hcp Ru in P63/mmc, Mn on Ru's site next to a vacancy of Ru, in the lowest form on its migration path
functional: r2SCAN
m_loc (solute): 3.3 μ_B
difference in total spin moment between the defective and perfect supercells, M(defect) − M(perfect): 2.2 μ_B

fcc copper, Mn at a substitutional site
functional: r2SCAN
m_loc (solute): 3.9 μ_B
difference in total spin moment between the defective and perfect supercells, M(defect) − M(perfect): 4.3 μ_B

3C-elemental silver, Ru at a substitutional site
functional: RPBE
m_loc (solute): 0.0 μ_B
difference in total spin moment between the defective and perfect supercells, M(defect) − M(perfect): 0.0 μ_B

hcp Co in P63/mmc, Mn on Co's site next to a vacancy of Co, in the lowest form on its migration path
functional: PBEsol
remark: a doubtful electronic state
m_loc (solute): -2.6 μ_B
difference in total spin moment between the defective and perfect supercells, M(defect) − M(perfect): -8.1 μ_B

fcc gold, Mo at a substitutional site
functional: RPBE
m_loc (solute): 2.2 μ_B
difference in total spin moment between the defective and perfect supercells, M(defect) − M(perfect): 3.1 μ_B

α-Ti in P63/mmc, Ag on Ti's site next to a vacancy of Ti, in the lowest form on its migration path
functional: r2SCAN
m_loc (solute): 0.0 μ_B
difference in total spin moment between the defective and perfect supercells, M(defect) − M(perfect): 0.3 μ_B

face-centered cubic aluminium, Mn at a substitutional site
functional: r2SCAN
m_loc (solute): 3.2 μ_B
difference in total spin moment between the defective and perfect supercells, M(defect) − M(perfect): 3.2 μ_B

fcc metallic rhodium, Cr at a substitutional site
functional: r2SCAN
m_loc (solute): 2.5 μ_B
difference in total spin moment between the defective and perfect supercells, M(defect) − M(perfect): 0.5 μ_B

W in Im-3m, Co on W's site next to a vacancy of W, in the lowest form on its migration path
functional: RPBE
m_loc (solute): 1.5 μ_B
difference in total spin moment between the defective and perfect supercells, M(defect) − M(perfect): 1.7 μ_B

Ni in Fm-3m, Sc on Ni's site
functional: RPBE
m_loc (solute): -0.2 μ_B
difference in total spin moment between the defective and perfect supercells, M(defect) − M(perfect): -3.0 μ_B